DFT results

Ir(111) substrate with a pseudomorphic Co coating by r2SCAN+rVV10 (remark: this method missed its lab check on wetting) -> adsorption energy per atom of the first monolayer, free-atom reference (positive = exothermic) 4.84 eV, energy change per atom on swapping the first monolayer with the substrate's outermost layer -0.21 eV
pseudomorphic Co on clean MgO(100) by r2SCAN+rVV10 (remark: this method missed its lab check on wetting) -> adsorption energy per atom of the first monolayer, free-atom reference (positive = exothermic) 2.64 eV
pseudomorphic V on bare ZrN(100) by rev-vdW-DF2 (remark: the same calculation in r2SCAN+rVV10 missed its lab check on wetting; the program warned about an electronic state) -> adsorption energy per atom of the first monolayer, free-atom reference (positive = exothermic) 4.26 eV
pseudomorphic Pd on clean TaC(100) by r2SCAN+rVV10 (remark: this method missed its lab check on wetting) -> adsorption energy per atom of the first monolayer, free-atom reference (positive = exothermic) 4.16 eV
Ir(100) substrate with a pseudomorphic Pd coating by RPBE (remark: the same calculation in r2SCAN+rVV10 missed its lab check on wetting) -> adsorption energy per atom of the first monolayer, free-atom reference (positive = exothermic) 3.62 eV, energy change per atom on swapping the first monolayer with the substrate's outermost layer 0.98 eV
pseudomorphic Co on TiN(111) with a full monolayer of O on the next N sites by r2SCAN+rVV10 (remark: this method missed its lab check on wetting; an idealized termination) -> adsorption energy per atom of the first monolayer, free-atom reference (positive = exothermic) 3.01 eV
epitaxial Pb film lattice-matched in plane to single-layer WS2 by rev-vdW-DF2 (remark: the same calculation in r2SCAN+rVV10 missed its lab check on wetting; the program warned about an electronic state) -> adsorption energy per atom of the first monolayer, free-atom reference (positive = exothermic) 2.63 eV
pseudomorphic Pt on Pd(100) by rev-vdW-DF2 (remark: the same calculation in r2SCAN+rVV10 missed its lab check on wetting; the program warned about an electronic state) -> adsorption energy per atom of the first monolayer, free-atom reference (positive = exothermic) 5.80 eV
pseudomorphic Nb on Rh(110) by PBEsol (remark: the same calculation in r2SCAN+rVV10 missed its lab check on wetting; the program warned about an electronic state) -> adsorption energy per atom of the first monolayer, free-atom reference (positive = exothermic) 8.34 eV
pseudomorphic Co on Ni(111) by r2SCAN+rVV10 (remark: this method missed its lab check on wetting) -> adsorption energy per atom of the first monolayer, free-atom reference (positive = exothermic) 4.79 eV, energy change per atom on swapping the first monolayer with the substrate's outermost layer -0.17 eV
Ag(110) substrate with a pseudomorphic Pt coating by rev-vdW-DF2 (remark: the same calculation in r2SCAN+rVV10 missed its lab check on wetting; the program warned about an electronic state) -> adsorption energy per atom of the first monolayer, free-atom reference (positive = exothermic) 5.17 eV
pseudomorphic Pd on V(110) by RPBE (remark: the same calculation in r2SCAN+rVV10 missed its lab check on wetting) -> adsorption energy per atom of the first monolayer, free-atom reference (positive = exothermic) 4.00 eV, energy change per atom on swapping the first monolayer with the substrate's outermost layer 0.92 eV
Ir(111) substrate with a pseudomorphic Nb coating by rev-vdW-DF2 (remark: the same calculation in r2SCAN+rVV10 missed its lab check on wetting; the program warned about an electronic state) -> adsorption energy per atom of the first monolayer, free-atom reference (positive = exothermic) 7.51 eV
pseudomorphic V on Au(111) by rev-vdW-DF2 (remark: the same calculation in r2SCAN+rVV10 missed its lab check on wetting; the program warned about an electronic state) -> adsorption energy per atom of the first monolayer, free-atom reference (positive = exothermic) 4.34 eV
Au(100) substrate with a pseudomorphic Pd coating by RPBE (remark: the same calculation in r2SCAN+rVV10 missed its lab check on wetting) -> adsorption energy per atom of the first monolayer, free-atom reference (positive = exothermic) 2.86 eV, energy change per atom on swapping the first monolayer with the substrate's outermost layer -0.45 eV